- Ti3Ga5 (Pmmm): LDA density of states within about 0.2 eV of the Fermi level 0.499 states/eV per atom
- MgSrBa<sub>2</sub> (P4/mmm, tetragonal): HSE06 (remark: doubtful: it includes the strain energy of another functional's geometry) formation energy -0.03 eV/atom
- ScGeTe<sub>3</sub> (P-31m, trigonal): rVV10 volume 31.8 Å³/atom
- Zn2STe (P3m1), +3% uniaxial strain along [11-20], other dimensions held: HSE06 (remark: without LO-TO splitting) highest zone-center phonon 318 cm-1
- SrCaMg4Al2Sn2 (Amm2): r2SCAN+D3(BJ) computed band gap 0.00 eV
- As1 Ba4 Br5 (Immm, #71): mTASK hole mass (harmonic mean over directions) 3.445 m_e
- V<sub>3</sub>B<sub>4</sub> (Immm, orthorhombic), -2% [100] uniaxial strain: PBEsol (remark: without LO-TO splitting) highest zone-center phonon 927 cm-1
- CsK<sub>2</sub>SbO<sub>4</sub> (I-4, tetragonal): PBEsol volume 22.2 Å³/atom